Simulation summary

Crystal & Space group & Method & Hole eff. mass (10° from [10$\bar{1}$]) [m₀] & Effective mass of holes in the [101] direction [m₀] \\
\hline
C20H31N8O11V3Zn2 & P1 & r²SCAN+rVV10 & 4.7 & 23 \\